Computed values

1. monoclinic HfO2 in P21/c, Sr on Hf's site next to W on Hf's site, charge -1, spin 1/2, about C1 symmetry, nucleus: Sr with 7 O at 2.28 to 2.46 Å, part of the defect, 3.32 Å from the atom with the most spin: r2SCAN on HSE06 geometries electric quadrupole coupling constant of strontium-87 46.8 MHz, Voronoi spin population of the atom 0.000 electrons